Simulation summary

With r²SCAN+rVV10//rev-vdW-DF2, we obtain for EtCp adsorbed on Ir(111) (remark: the same calculation in rev-vdW-DF2 missed its lab check) a formation energy (against CH4(g) and H2(g)) of 5.16 eV.

Calculations on the CH2CHC(O)CHCCHC adsorbate on Rh(111) with RPBE//rev-vdW-DF2 (remark: the same calculation in rev-vdW-DF2 missed its lab check) yield a formation energy (against CH4(g), H2O(g) and H2(g)) of 9.90 eV.

With optB88-vdW//rev-vdW-DF2, we obtain for OH adsorbed on Mo(110) with a precoverage of 2.7 CH2CHCH2 nm⁻² (1.12 nm² cell) (remark: the same calculation in rev-vdW-DF2 missed its lab check on clean surfaces) a formation energy (against H2O(g) and H2(g)) of -1.29 eV and a change in adsorption energy from the clean surface (positive if weaker) of 0.17 eV.

Calculations on atomic phosphorus adsorbed on ruthenium (10-15) with RPBE//rev-vdW-DF2 (remark: the same calculation in rev-vdW-DF2 missed its lab check) yield a formation energy (against PH3(g) and H2(g)) of -2.50 eV.

With DD-PBE0, we obtain for O2 as a molecular interstitial in an amorphous InGaZnO4 model obtained by cooling at 270 K ps⁻¹ (at a site beside a void where it rests at charge 0 as a triplet O2 molecule, with O bonded to In at 2.57 Å, and O bonded to no metal, Fermi level at the conduction band minimum, against O2 gas) (remark: a learned potential made the glass; not checked against measurements, and a related check on crystals missed; without dispersion; one site in one model) a formation energy (charge 0) of 0.52 eV, a formation energy (charge -1) of -0.67 eV and a formation energy (charge -2) of -1.34 eV.

Calculations on cyclo[CH2CH2CH2CH2CH] on Ru/Si-terminated CsCl-type RuSi(110) with r²SCAN+rVV10//rev-vdW-DF2 (remark: the same calculation in rev-vdW-DF2 missed its lab check) yield a formation energy (against CH4(g) and H2(g)) of 4.20 eV.